According to r²SCAN with a full core hole, an O atom (of a hydroxyl; neighbours Zn at 1.96 Å (which has 4 O), In at 2.13 Å (5 O); H at 0.966 Å; 0.97 Å from the defect) at interstitial H (charge +1; as a hydroxyl; nearest metals Zn at 2.5 Å, In at 2.7 Å, Ga at 3.2 Å, Ga at 3.4 Å and Zn at 3.5 Å) in amorphous InGaZnO4 of low density (5.24 g/cm³) (1 eV broadening, energy scale calibrated to ZnO's measured peak) (remark: such values missed their lab check; a learned potential made the glass) has an O K-edge onset energy (σ = 0.25 Mb) of 533.38 eV, a center of gravity of the O K-edge absorption from 528 to 548 eV of 539.38 eV, an O K-edge XAS peak position (1st of 4 peaks) of 535.7 eV, an O K-edge absorption peak energy (2nd of 4 peaks) of 539.2 eV, an O K-edge XAS peak energy E_peak (3rd of 4) of 542.6 eV and an O K-edge NEXAFS peak position (4th of 4) of 545.8 eV.
According to r²SCAN with half a core hole, an O atom (neighbours Ga at 1.84 Å (which has 4 O), Ga at 1.87 Å (4 O), Ga at 2.13 Å (6 O)) in amorphous In-Ga-Zn oxide (In:Ga:Zn = 1:4:1) (defect-free, quenched sample 8, 1 eV broadening, energy scale calibrated to ZnO's measured peak) (remark: such values missed their lab check; a learned potential made the glass) has an O K-edge onset energy (σ = 0.25 Mb) of 532.49 eV, a center of gravity of the O K-edge absorption from 528 to 548 eV of 539.11 eV, an O K-edge XAS peak position (1st of 5 peaks) of 534.4 eV, an O K-edge absorption peak energy (2nd of 5 peaks) of 536.8 eV, an O K-edge XAS peak energy E_peak (3rd of 5) of 540.0 eV and an O K-edge NEXAFS peak position (4th of 5) of 541.6 eV.
At the r²SCAN with a full core hole level, an O atom (neighbours Ga at 1.86 Å (which has 4 O), Zn at 1.99 Å (4 O), Zn at 2.00 Å (4 O), Zn at 2.09 Å (4 O)) in amorphous Ga-Zn-O with Ga:Zn = 2:1 (defect-free, melt-quenched sample 1, broadened by 1 eV, energy scale aligned to the experimental peak of ZnO) (remark: such values missed their lab check; a learned potential made the glass) shows an O K-edge onset energy (σ = 0.25 Mb) of 532.78 eV, a center of gravity of the O K-edge absorption from 528 to 548 eV of 538.45 eV, an O K-edge XAS peak position (1st of 3 peaks) of 535.0 eV, an O K-edge absorption peak energy (2nd of 3 peaks) of 538.0 eV and an O K-edge XAS peak energy E_peak (3rd of 3) of 544.9 eV.
According to r²SCAN with a full core hole, an O atom (of a hydroxyl; neighbours Ga at 1.93 Å (which has 5 O), Ga at 2.11 Å (6 O), In at 2.62 Å (6 O); H at 0.982 Å; 0.98 Å from the defect) at interstitial H (charge +1; as a hydroxyl; nearest metals Ga at 2.4 Å, In at 2.6 Å, Ga at 2.6 Å, In at 2.9 Å and In at 2.9 Å) in amorphous multicomponent oxide with In, Ga and Zn cations in a mole ratio of 3:1:1 (1 eV broadening applied, energy calibrant: measured ZnO peak) (remark: such values missed their lab check; a learned potential made the glass) has an O K-edge onset energy (σ = 0.25 Mb) of 533.75 eV, a center of gravity of the O K-edge absorption from 528 to 548 eV of 539.41 eV and an energy position E_max of the only O K-edge XAS maximum of 538.2 eV.
At the r²SCAN with half a core hole level, an O atom (of a hydroxyl; neighbours Ga at 1.90 Å (which has 5 O), In at 2.09 Å (6 O); H at 0.983 Å; 0.98 Å from the defect) at interstitial H (charge +1; as a hydroxyl; nearest metals Ga at 2.5 Å, Ga at 2.6 Å, Ga at 2.6 Å, Zn at 2.7 Å and In at 2.8 Å) in amorphous multicomponent oxide with In, Ga and Zn cations in a mole ratio of 2:3:1 (1 eV broadening applied, energy calibrant: measured ZnO peak) (remark: such values missed their lab check; a learned potential made the glass) shows an O K-edge onset energy (σ = 0.25 Mb) of 533.75 eV, a center of gravity of the O K-edge absorption from 528 to 548 eV of 540.62 eV, an O K-edge XAS peak position (1st of 2 peaks) of 535.1 eV and an O K-edge absorption peak energy (2nd of 2 peaks) of 540.7 eV.
According to r²SCAN with a full core hole, an O atom (neighbours Zn at 2.03 Å (which has 4 O), In at 2.14 Å (5 O), In at 2.25 Å (6 O), In at 2.29 Å (6 O); 2.67 Å from the defect) at an O vacancy (charge 0; the missing O was bonded to 3 In and 1 Zn; nearest metals In at 1.7 Å, In at 2.2 Å, Zn at 2.3 Å, In at 2.7 Å and Zn at 3.4 Å) in amorphous In-Zn-O with In:Zn = 2:1 (1 eV broadening applied, energy calibrant: measured ZnO peak) (remark: such values missed their lab check; a learned potential made the glass; it may ionize in a larger cell) has an O K-edge onset energy (σ = 0.25 Mb) of 531.65 eV, a center of gravity of the O K-edge absorption from 528 to 548 eV of 538.04 eV, an O K-edge XAS peak position (1st of 2 peaks) of 533.4 eV and an O K-edge absorption peak energy (2nd of 2 peaks) of 537.7 eV.
At the LAK with a full core hole on r²SCAN geometries level, an O atom (neighbours Ga at 1.81 Å (which has 4 O), Ga at 1.88 Å (5 O), In at 2.14 Å (6 O)) in amorphous In-Ga-O with In:Ga = 1:2 (defect-free, melt-quenched sample 6, broadened by 1 eV, energy scale aligned to the experimental peak of ZnO) (remark: such values missed their lab check; a learned potential made the glass) shows an O K-edge onset energy (σ = 0.25 Mb) of 532.43 eV, a center of gravity of the O K-edge absorption from 528 to 548 eV of 539.05 eV, an O K-edge XAS peak position (1st of 2 peaks) of 534.2 eV and an O K-edge absorption peak energy (2nd of 2 peaks) of 539.4 eV.
At the LAK with a full core hole on r²SCAN geometries level, an O atom (of a hydroxyl; neighbours Ga at 1.85 Å (which has 4 O), Zn at 2.00 Å (4 O), Zn at 2.32 Å (5 O); H at 1.002 Å; 1.0 Å from the defect) at interstitial H (charge +1; as a hydroxyl; nearest metals Zn at 2.2 Å, Ga at 2.5 Å, Zn at 2.5 Å, Zn at 2.9 Å and Ga at 3.0 Å) in amorphous Ga-Zn-O with Ga:Zn = 1:2 (1 eV broadening applied, energy calibrant: measured ZnO peak) (remark: such values missed their lab check; a learned potential made the glass) shows an O K-edge onset energy (σ = 0.25 Mb) of 533.93 eV, a center of gravity of the O K-edge absorption from 528 to 548 eV of 539.92 eV, an O K-edge XAS peak position (1st of 2 peaks) of 539.1 eV and an O K-edge absorption peak energy (2nd of 2 peaks) of 544.4 eV.
According to LAK with a full core hole on r²SCAN geometries, an O atom (neighbours Ga at 1.85 Å (which has 4 O), Ga at 1.91 Å (5 O), Ga at 2.00 Å (5 O)) in amorphous Ga-Zn oxide (Ga:Zn = 5:1) (defect-free, quenched sample 4, 1 eV broadening, energy scale calibrated to ZnO's measured peak) (remark: such values missed their lab check; a learned potential made the glass) has an O K-edge onset energy (σ = 0.25 Mb) of 532.89 eV, a center of gravity of the O K-edge absorption from 528 to 548 eV of 538.76 eV, an O K-edge XAS peak position (1st of 3 peaks) of 534.8 eV, an O K-edge absorption peak energy (2nd of 3 peaks) of 538.7 eV and an O K-edge XAS peak energy E_peak (3rd of 3) of 541.5 eV.
According to r²SCAN with a full core hole, an O atom (neighbours Zn at 1.95 Å (which has 4 O), Zn at 1.95 Å (4 O), Zn at 1.98 Å (4 O), Zn at 2.06 Å (5 O)) in amorphous Ga-Zn-O with Ga:Zn = 1:5 (defect-free, melt-quenched sample 2, broadened by 1 eV, energy scale aligned to the experimental peak of ZnO) (remark: such values missed their lab check; a learned potential made the glass) has an O K-edge onset energy (σ = 0.25 Mb) of 532.03 eV, a center of gravity of the O K-edge absorption from 528 to 548 eV of 538.59 eV, an O K-edge XAS peak position (1st of 3 peaks) of 534.5 eV, an O K-edge absorption peak energy (2nd of 3 peaks) of 537.3 eV and an O K-edge XAS peak energy E_peak (3rd of 3) of 542.1 eV.
At the r²SCAN with half a core hole level, an O atom (neighbours Ga at 1.82 Å (which has 4 O), Zn at 1.95 Å (4 O), In at 2.11 Å (5 O)) in amorphous multicomponent oxide with In, Ga and Zn cations in a mole ratio of 1:1:2 (defect-free, melt-quenched sample 5, broadened by 1 eV, energy scale aligned to the experimental peak of ZnO) (remark: such values missed their lab check; a learned potential made the glass) shows an O K-edge onset energy (σ = 0.25 Mb) of 531.80 eV, a center of gravity of the O K-edge absorption from 528 to 548 eV of 538.92 eV, an O K-edge XAS peak position (1st of 2 peaks) of 537.0 eV and an O K-edge absorption peak energy (2nd of 2 peaks) of 544.9 eV.
At the LAK with a full core hole on r²SCAN geometries level, an O atom (neighbours Zn at 1.92 Å (which has 4 O), In at 2.08 Å (5 O), Zn at 2.14 Å (4 O), In at 2.20 Å (6 O)) in amorphous In-Zn-O with In:Zn = 1:2 (defect-free, melt-quenched sample 2, broadened by 1 eV, energy scale aligned to the experimental peak of ZnO) (remark: such values missed their lab check; a learned potential made the glass) shows an O K-edge onset energy (σ = 0.25 Mb) of 531.52 eV, a center of gravity of the O K-edge absorption from 528 to 548 eV of 538.54 eV, an O K-edge XAS peak position (1st of 4 peaks) of 533.7 eV, an O K-edge absorption peak energy (2nd of 4 peaks) of 536.1 eV, an O K-edge XAS peak energy E_peak (3rd of 4) of 538.7 eV and an O K-edge NEXAFS peak position (4th of 4) of 543.0 eV.